WC run on cubic perovskite cesium magnesium fluoride, In on the Mg site, 25% In finished: calculated gap between filled and empty levels = 0.000 eV